Calculated properties

According to r2SCAN, LaAu9Ga3 (C2/m) has a Bader partial charge averaged over La sites of 1.76 e, a Bader partial charge averaged over Au sites of -0.40 e and a Bader partial charge averaged over Ga sites of 0.63 e. At the r2SCAN level, Ba2CeTiO6 (#12) shows a Bader partial charge averaged over Ba sites of 1.58 e, a Bader partial charge averaged over Ce sites of 2.29 e, a Bader partial charge averaged over Ti sites of 2.35 e and a Bader partial charge averaged over O sites of -1.30 e. At the r2SCAN level, Hg3AsS4Cl (#186) shows a Bader partial charge averaged over Hg sites of 0.63 e, a Bader partial charge averaged over As sites of 0.86 e, a Bader partial charge averaged over S sites of -0.53 e and a Bader partial charge averaged over Cl sites of -0.65 e. According to r2SCAN, Nb3Mn8Ga (P3m1) has a Bader partial charge averaged over Nb sites of 0.68 e, a Bader partial charge averaged over Mn sites of -0.23 e and a Bader partial charge averaged over Ga sites of -0.20 e. At the r2SCAN level, Mg2Ir2AgZn5 (#127) shows a Bader partial charge averaged over Mg sites of 1.59 e, a Bader partial charge averaged over Ir sites of -1.81 e, a Bader partial charge averaged over Ag sites of -0.22 e and a Bader partial charge averaged over Zn sites of 0.13 e. According to r2SCAN, Mg2Ir5ZnP2 (#127) has a Bader partial charge averaged over Mg sites of 1.68 e, a Bader partial charge averaged over Ir sites of -0.74 e, a Bader partial charge averaged over Zn sites of 0.45 e and a Bader partial charge averaged over P sites of -0.04 e. According to r2SCAN, LiSr3TcO6 (R-3c) has a Bader partial charge averaged over Li sites of 0.91 e, a Bader partial charge averaged over Sr sites of 1.59 e, a Bader partial charge averaged over Tc sites of 2.26 e and a Bader partial charge averaged over O sites of -1.32 e. At the r2SCAN level, Zr2Ti3Rh (#166) shows a Bader partial charge averaged over Zr sites of 0.66 e, a Bader partial charge averaged over Ti sites of 0.43 e and a Bader partial charge averaged over Rh sites of -2.61 e.